DFT results

r²SCAN gives Bi2S2Te (I4/mmm) a reflectance at 589 nm of 55.06 %, a refractive index at 589 nm of 5.229, an extinction coefficient at 589 nm of 2.782, a refractive index at 193 nm of 1.278 and an extinction coefficient at 193 nm of 1.727.

GGA-PBEsol gives TiW$_2$Al$_5$ (P4/mmm) a reflectance at 589 nm of 57.01 %, a refractive index at 589 nm of 4.327, an extinction coefficient at 589 nm of 3.447, a refractive index at 193 nm of 1.967 and an extinction coefficient at 193 nm of 3.028.

r²SCAN gives V$_2$MnAl (P4$_2$/mmc) (with the lattice vectors of V$_2$MoAl) a reflectance at 589 nm of 67.38 %, a refractive index at 589 nm of 3.133, an extinction coefficient at 589 nm of 4.619, a refractive index at 193 nm of 1.386 and an extinction coefficient at 193 nm of 1.957.

GGA-PBEsol gives Al$_2$B$_3$N$_3$P$_2$ (I$\bar{4}$m2) a reflectance at 589 nm of 20.86 %, a refractive index at 589 nm of 2.065, an extinction coefficient at 589 nm of 1.021, a refractive index at 193 nm of 2.025 and an extinction coefficient at 193 nm of 2.193.

MS-B86bl gives YCuO3 (R-3c) a reflectance at 589 nm of 28.70 %, a refractive index at 589 nm of 1.638, an extinction coefficient at 589 nm of 1.493, a refractive index at 193 nm of 2.392 and an extinction coefficient at 193 nm of 0.438.

MVS predicts that SnMoSe$_4$ (Cm) has a reflectance at 589 nm of 40.08 %, a refractive index at 589 nm of 2.762, an extinction coefficient at 589 nm of 2.070, a refractive index at 193 nm of 1.981 and an extinction coefficient at 193 nm of 2.415.

rMS-RPBEl gives BaAu$_2$Al$_2$ (C2/m) (at 0.5 gigapascals) a reflectance at 589 nm of 68.42 %, a refractive index at 589 nm of 1.472, an extinction coefficient at 589 nm of 3.540, a refractive index at 193 nm of 1.042 and an extinction coefficient at 193 nm of 1.722.

GGA-PBEsol gives VNiGe (P$\bar{6}$m2) (sheared by +1.5% between the [0001] and [1$\bar{1}$00] axes) a reflectance at 589 nm of 48.49 %, a refractive index at 589 nm of 3.652, an extinction coefficient at 589 nm of 2.592, a refractive index at 193 nm of 2.036 and an extinction coefficient at 193 nm of 2.458.

DFT-LDA gives Pd₃TeSSe₄ (#156) a reflectance at 589 nm of 73.70 %, a refractive index at 589 nm of 2.229, an extinction coefficient at 589 nm of 4.844, a refractive index at 193 nm of 1.668 and an extinction coefficient at 193 nm of 1.129.

r²SCAN predicts that CrNbO3 (R-3c) (remark: doubtful: two programs disagree under PBEsol) has a reflectance at 589 nm of 40.10 % and an extinction coefficient at 589 nm of 1.724.

GGA-PBEsol gives Ru$_3$Cu$_2$Al$_5$ (P2/m) a reflectance at 589 nm of 53.50 %, a refractive index at 589 nm of 2.964, an extinction coefficient at 589 nm of 3.128, a refractive index at 193 nm of 2.219 and an extinction coefficient at 193 nm of 2.255.

DFT-LDA gives Ba$_2$BiPbS$_6$ (P4/mmm) a reflectance at 589 nm of 23.96 %, a refractive index at 589 nm of 2.428, an extinction coefficient at 589 nm of 1.011, a refractive index at 193 nm of 1.371 and an extinction coefficient at 193 nm of 1.461.

GGA-PBEsol gives Nb$_5$MoSi$_2$ (P$\bar{4}$m2) a reflectance at 589 nm of 56.17 %, a refractive index at 589 nm of 3.749, an extinction coefficient at 589 nm of 3.415, a refractive index at 193 nm of 1.812 and an extinction coefficient at 193 nm of 2.455.

GGA-PBEsol gives Pt$_4$NiCu$_5$ (P4/mmm) a reflectance at 589 nm of 63.81 %, a refractive index at 589 nm of 2.208, an extinction coefficient at 589 nm of 3.757, a refractive index at 193 nm of 1.373 and an extinction coefficient at 193 nm of 1.615.

WC predicts that YWAs3 (P21/m) has a reflectance at 589 nm of 37.30 %, a refractive index at 589 nm of 2.582, an extinction coefficient at 589 nm of 1.908, a refractive index at 193 nm of 1.514 and an extinction coefficient at 193 nm of 1.696.

rev-vdW-DF2 predicts that MoSnS$_2$Te$_2$ (P$\bar{3}$m1) has a reflectance at 589 nm of 61.68 %, a refractive index at 589 nm of 2.699, an extinction coefficient at 589 nm of 3.806, a refractive index at 193 nm of 0.988 and an extinction coefficient at 193 nm of 1.908.